## a 5-atom Mn cluster on monolayer MoSe2, lowest flat-lying form
r2SCAN+rVV10 results
remark: the program warned about an electronic state
minimum intra-cluster Mn-Mn bond length: 2.58 angstrom
closest contact with a surface Se atom: 2.54 angstrom
net atomic charge summed over the cluster, Bader method: 1.73 e
net spin magnetisation of the cluster by Hirshfeld partitioning: 4.6 μ_B
energy to detach the cluster from the support with its shape held frozen (positive if bound): 3.41 eV

## Mn_4 adsorbed on TMS-functionalized α-cristobalite SiO2(101) (2.4 O-TMS and 2.4 OH groups per nm²), lowest heaped or upright form
r2SCAN+rVV10 results
remark: may include a change of the surface itself; an atom lies within the surface; its magnetic state differs between methods
minimum intra-cluster Mn-Mn bond length: 2.70 angstrom
closest contact with a surface O atom: 2.31 angstrom
net atomic charge summed over the cluster, Bader method: 0.24 e
net spin magnetisation of the cluster by Hirshfeld partitioning: 19.5 μ_B
energy to detach the cluster from the support with its shape held frozen (positive if bound): 0.54 eV

## Mn_5 cluster on the clean GaAs(110) surface, lowest heaped or upright form
r2SCAN+rVV10 results
minimum intra-cluster Mn-Mn bond length: 2.61 angstrom
closest contact with a surface As atom: 2.47 angstrom
net atomic charge summed over the cluster, Bader method: 2.71 e
net spin magnetisation of the cluster by Hirshfeld partitioning: 5.1 μ_B
energy to detach the cluster from the support with its shape held frozen (positive if bound): 8.68 eV

## a 6-atom Mn cluster on bare θ-TaN(0001), ending in Ta, lowest flat-lying form
GGA-PBEsol results
minimum intra-cluster Mn-Mn bond length: 2.30 angstrom
closest contact with a surface Ta atom: 2.41 angstrom
net atomic charge summed over the cluster, Bader method: -0.81 e
net spin magnetisation of the cluster by Hirshfeld partitioning: 9.4 μ_B
energy to detach the cluster from the support with its shape held frozen (positive if bound): 15.97 eV